Q: What does HSE06 hybrid DFT give for the (110) surface of TiMo2 in I4/mmm (6.6 Å film)?
A: The calculated Eg is 0.0 eV.

Task: estimate the PET-OMat-S (machine-learned potential) result for AgCo in P3̄m1, #164.
Answer: GH 35.51 GPa, E_VRH 97.21 GPa, elastic constant C11 194.9 GPa, elastic constant C12 115.7 GPa, elastic constant C13 77.23 GPa and elastic constant C33 187.4 GPa

Q: What does PBEsol+D3(BJ) give for the (010) surface of Na2AgCl3 in Immm (11.1 Å film) (remark: doubtful: it includes the strain energy of another functional's geometry)?
A: The surface energy σ is 0.4 J m-2.

Q: What does DFT (PBEsol) give for a (010)-oriented Li₃Cs₂I₅ surface in C2/m, #12 (4.7 Å film)?
A: The ionisation energy is 6.2 eV.

Task: estimate the r2SCAN+rVV10 result for Li substituting for Cu in La2Ni3CuAs4 in P-4m2 (1 in 4).
Answer: average DOS within approximately ±0.4 eV of the Fermi level 0.376 states/eV per atom

Q: What does HSE06 hybrid DFT give for a neutral phosphorus-site vacancy (V(P)) in PtK₄P₂ in R3̄m, #166 (28-atom cell)?
A: The average DOS within approximately ±0.4 eV of the Fermi level is 0.518 states/eV per atom.

Task: estimate the DFT (PBEsol) result for In₂Ga₆AsPBi₆ in Imm2, #44.
Answer: volume per atom 30 Å3/atom

Task: estimate the mBEEF result for In₉Zr₂ in P3̄, #147.
Answer: average DOS within approximately ±0.4 eV of the Fermi level 0.422 states/eV per atom

Q: What does r2SCAN+D3(BJ) give for a two-dimensional crystal of Ni₂VTe₃ in P2₁/m, #11 (2 layers)?
A: The work function φ is 4.7 eV.

Q: What does HSEsol give for the (100) surface of Ce2Pd2Pb in P4/mbm (7.8 Å film)?
A: The work function φ is 2.8 eV.

Task: estimate the SevenNet-0 (machine-learned potential) result for a (101̄0)-oriented SnAgY surface in P6₃mc, #186 (4.0 Å film).
Answer: surface energy σ 1.1 J m-2

Task: estimate the GFN1-xTB (tight binding) result for Mo₂WZrS₈ in P3m1, #156 (remark: doubtful: it relaxed to a cell whose proportions differ from the given one's by over 8%).
Answer: average DOS within approximately ±0.4 eV of the Fermi level 0.184 states/eV per atom